First-principles data

Calculations on normal Zn-O bond near the interface of a-SiO2 on a-InGaZnO4 (0.6 Å into the amorphous SiO2 from interface 1, total charge 0, reaction: Zn-O + H2O → Zn-OH + H-O) with RPBE + transition-state theory with a kT/h prefactor (remark: one path at one site in one model; the bonds that change differ from those named; not checked against measurements) yield a lg(kf/s⁻¹), ZPE-corrected, at 125 °C of -18.4 and a lg(kf/s⁻¹), ZPE-corrected, at 400 °C of -5.4.

With r2SCAN + transition-state theory with a kT/h prefactor, we obtain for a Si dangling bond (backed by two C and one N) near the interface of nitrided SiO2 on 4H-SiC(11-20) (0.6 Å into the 4H-SiC from interface 1, total charge 0, reaction: Si-H → bare Si + H in a nearby bond) (remark: one path at one site in one model; the bonds that change differ from those named; the same calculation in HSE06 missed its lab check) a lg(kf/s⁻¹), ZPE-corrected, at 125 °C of -26.4, a lg(kf/s⁻¹), ZPE-corrected, at 400 °C of -10.1, a log10(k_rev/s⁻¹) with zero-point energy correction at 125 °C of 7.4 and a log10(k_rev/s⁻¹) with zero-point energy correction at 400 °C of 9.9.

With r2SCAN + transition-state theory with a kT/h prefactor, we obtain for a regular Si-O bond near the interface of SiO2 on Si0.75Ge0.25(001) strained to Si (0.6 Å into the Si0.75Ge0.25 from interface 1, total charge 0, reaction: Si-O + H2O → Si-OH + H-O) (remark: one path at one site in one model; not checked against measurements) a lg(kf/s⁻¹), ZPE-corrected, at 125 °C of -6.0 and a lg(kf/s⁻¹), ZPE-corrected, at 400 °C of 2.0.

With HISS + transition-state theory with a kT/h prefactor, we obtain for a regular Si-N bond near the interface of nitrided SiO2 on Si(001) (1.5 Å into the amorphous SiO2 from interface 1, total charge 0, reaction: Si-N + H2O → Si-OH + H-N) (remark: one path at one site in one model; not checked against measurements) a lg(kf/s⁻¹), ZPE-corrected, at 125 °C of -3.3, a lg(kf/s⁻¹), ZPE-corrected, at 400 °C of 3.5, a log10(k_rev/s⁻¹) with zero-point energy correction at 125 °C of -1.2 and a log10(k_rev/s⁻¹) with zero-point energy correction at 400 °C of 4.8.